DFT results

[PBEsol on HSE06 geometries] diamond (C), Ni on a lattice site, charge -1, spin 3/2, about Td symmetry, nucleus: C with 4 C at 1.52 to 1.55 Å, 3.92 Å from the atom with the most spin, mean of 12 alike: carbon-13 contact hyperfine coupling = 8.79 MHz, dipolar part of the ¹³C hyperfine interaction, (A∥ − A_iso)/2 = 1.11 MHz, local spin population from Voronoi analysis = 0.025 electrons